Computed values

With ωB97M-V/SMD//B3LYP-D4, we obtain for the aqueous oxidation of the Si-H bond of Si-H on the dimer of a nine-atom cage cut from Si(100) and capped with H (a cluster model of silicon) by H2O2 with HF (1 mol dm⁻³ preassociated etchant, 3 further water molecules treated explicitly, oxidation in one elementary step) (remark: this method missed its lab check) an effective activation Gibbs energy at 25 °C (maximum rise above the lowest preceding minimum, reactants included) of 138.9 kJ mol⁻¹ and a per-bond log10 TST rate (rate in s⁻¹) for 1 M preassociated etchant at T = 25 °C of -11.5.
Calculations on Sn-O bond breaking by F⁻(aq) in SnO2 modeled as a SnF3-OSn(OH)3 cluster (pathway other than the lowest located, new ligand first coordinates at the metal center, 3 additional waters treated explicitly, 1 molar etchant) with ωB97M-V/SMD//B3LYP-D4 (remark: this method missed its lab check; the metal has fewer neighbors than in many solids, so may react far more easily than its film; the metal may hold too few waters; ωB97M-V's barriers on metals are below measured ones; forms with a further bridge, which can be much lower, were left out) yield an effective activation Gibbs energy at 25 °C (maximum rise above the lowest preceding minimum, reactants included) of 89.7 kJ mol⁻¹.
With ωB97M-V/C-PCM//B3LYP-D4, we obtain for Ge–Ge scission by F⁻ in aqueous media (germanium modeled as the Ge(GeH3)(OH)2–GeH3 cluster) (4 additional explicit waters, etchant concentration 1 mol/L, direct mechanism with no adduct formation, alternative to the lowest-energy path located) (remark: this method missed its lab check; ωB97M-V's barriers for Ge and SiGe are far above those from measured etch rates) an effective activation Gibbs energy at 25 °C (maximum rise above the lowest preceding minimum, reactants included) of 95.1 kJ mol⁻¹.
With ωB97M-V/C-PCM//B3LYP-D4, we obtain for Si–N bond rupture upon H2SO4 attack on the silicon nitride model compound SiF3-NHSiH3 in aqueous media (1 M pre-complexed etchant, +3 explicit H2O, associative route) (remark: this method missed its lab check; counts from a minimum that may not be reached; rough, as its top isn't a saddle; ωB97M-V's Si-N barriers are far below those from measured etch rates) an overall free-energy barrier ΔG‡ (25 °C, largest climb from the reactants or any earlier minimum, even an off-pathway one) of 57.1 kJ mol⁻¹ and a per-bond log10 TST rate (rate in s⁻¹) for 1 M preassociated etchant at T = 25 °C of 2.8.
With r2SCAN-D4/SMD//B3LYP-D4, we obtain for the reaction of aqueous HF2⁻ with SiH2(NH2)-H (H-rich nitride or polysilazane cluster) that breaks the Si-H bond (microsolvated by 3 extra waters, 1 mol/L etchant, associative route, not the most favorable path found) (remark: this method missed its lab check) an effective activation Gibbs energy at 25 °C (maximum rise above the lowest preceding minimum, reactants included) of 56.3 kJ mol⁻¹.
Calculations on the cleavage of the Al–N bond by H3PO4 in water for the AlCl2(H2O)-NHAl(OH)2(H2O) cluster model of AlN (microsolvated by 3 extra waters, 1 mol/L etchant, metal binds the entering ligand first) with r2SCAN-D4/SMD//B3LYP-D4 (remark: this method missed its lab check; the metal has fewer neighbors than in many solids, so may react far more easily than its film; the metal may hold too few waters; ωB97M-V's barriers on metals are below measured ones; forms with a further bridge, which can be much lower, were left out) yield an effective activation Gibbs energy at 25 °C (maximum rise above the lowest preceding minimum, reactants included) of 52.2 kJ mol⁻¹ and a decadic logarithm of the Eyring–Polanyi rate per bond in s⁻¹ at 25 °C with etchant at 1 mol dm⁻³ of 3.7.
Calculations on cleavage of the Ge-Ge linkage in the Ge cluster model GeH(GeH3)(OH)-GeH3 by aqueous F⁻ together with NH4⁺ (3 more waters included explicitly, 1 mol dm⁻³ etchant with its components already associated, proceeds directly with no adduct) with ωB97M-V/SMD//B3LYP-D4 (remark: this method missed its lab check; ωB97M-V's barriers for Ge and SiGe are far above those from measured etch rates) yield an effective activation Gibbs energy at 25 °C (maximum rise above the lowest preceding minimum, reactants included) of 123.9 kJ mol⁻¹ and a per-bond log10 TST rate (rate in s⁻¹) for 1 M preassociated etchant at T = 25 °C of -8.9.
Calculations on the aqueous oxidation of the Si-Si bond of SiH3-SiH3 (a cluster model of silicon) by H2O2 (6 further explicit waters, etchant at 1 mol/L, a second alternative to the lowest path found, multistep oxidation) with r2SCAN-D4/SMD//B3LYP-D4 (remark: this method missed its lab check) yield an effective activation Gibbs energy at 25 °C (maximum rise above the lowest preceding minimum, reactants included) of 83.1 kJ mol⁻¹.